Calculated properties

Crystal  Symmetry  System  Functional  Remark  Result
tetragonal AlCd₂CuS₄  I4̄  -  DFT-HSE06  doubtful: two programs disagree under PBEsol  volume 21.8 A^3/atom
Mg2Rh6C  Fm-3m  (111) surface, 9.0 Å film  DFT-PBEsol  -  computed band gap Eg 0.00 eV
AgAuCuSn  -  slab model of the (010) surface, film thickness ~9 Å, plane indexed on the ordered lattice  MGGAC  -  electron work function 4.59 eV
trigonal Mo₃S₂Se₆Ti  P3m1  chromium atom occupying a molybdenum lattice site (site 2 of 3), 1 in every 12 substituted  optB88-vdW  -  density of states within about 0.4 eV of the Fermi energy 0.166 states/eV per atom
rhombohedral CuInO₆Si₂  R3  boron atom occupying a silicon lattice site (site 1 of 2), 1 in every 8 substituted  DFT-r2SCAN  -  lattice constant a 4.829 Å; unit cell dimension c 14.56 Å; mean distance between the dopant and its 6 nearest neighbours 2.088 Å; relative change in volume per atom 0.264 %
orthorhombic AgCuO₆V₂  Immm  -  PET-MAD-S 1.6 (machine-learned potential)  -  Hill shear modulus 103.5 GPa; Hill Young's modulus EH 269.7 GPa; maximum zone-centre phonon frequency ω_max of the modelled cell 696.7 cm-1; νH 0.303; longitudinal wave speed cL in a polycrystal 7.636 km/s; transverse elastic wave velocity in the polycrystal 4.061 km/s
tetragonal In₅Ti₂  P4/mbm  -  r²SCAN+rVV10  -  E_f -0.26 eV per atom
IrSn2  Fm-3m  In substituting for Ir, 1 in 8  DFT-r2SCAN  -  density of states within about 0.4 eV of the Fermi energy 0.324 states/eV per atom
Mo2O3  R-3c  (10-11) surface, 9.7 Å film  DFT-HSE06  -  electron work function 3.90 eV
monoclinic Al₃Ga₂O₈(100) surface  C2/m  t_film = 13.5 Å  r²SCAN+rVV10  -  surface energy 1.39 J m-2
HfNi6Ge6  P6/mmm  -  PET-OMat-S (machine-learned potential)  -  E_f -0.33 eV per atom
tetragonal SiW  P4/nmm  -  mBEEF  -  density of states within about 0.2 eV of the Fermi energy 0.233 states/eV per atom; mean carrier speed at the Fermi energy 4.795 10⁵ m/s